DFT results

According to r2SCAN+rVV10, triclinic Ca5Sn3S11 (#2) has a number of electrons in occupied 5s states per Sn atom of 1.2, an occupied Sn 5s band center relative to the valence band maximum of -8.16 eV, a number of electrons in occupied 5p states per Sn atom of 2.0, a number of electrons in occupied 3p states per S atom of 5.0 and an occupied S 3p band center relative to the valence band maximum of -1.73 eV.
According to r2SCAN meta-GGA, Rb2SrSnO4 (I-4) has a number of electrons in occupied 2p states per O atom of 5.2 and an occupied O 2p band center relative to the valence band maximum of -0.82 eV.
According to r2SCAN meta-GGA, cubic PbTiO3 (#221) has a number of electrons in occupied 6s states per Pb atom of 1.9, an occupied Pb 6s band center relative to the valence band maximum of -5.67 eV, a number of electrons in occupied 6p states per Pb atom of 0.8, an occupied Pb 6p band center relative to the valence band maximum of -3.66 eV, a number of electrons in occupied 3d states per Ti atom of 1.9 and an occupied Ti 3d band center relative to the valence band maximum of -3.72 eV.
At the r2SCAN meta-GGA level, orthorhombic Y4PdSe3 (#65) shows a number of electrons in occupied 4d states per Y atom of 2.1, a barycentre of the filled part of the Y 4d band referenced to the Fermi energy of -3.03 eV, a number of electrons in occupied 4d states per Pd atom of 9.2, a barycentre of the filled part of the Pd 4d band referenced to the Fermi energy of -3.58 eV, a number of electrons in occupied 4p states per Se atom of 4.6 and a barycentre of the filled part of the Se 4p band referenced to the Fermi energy of -4.82 eV.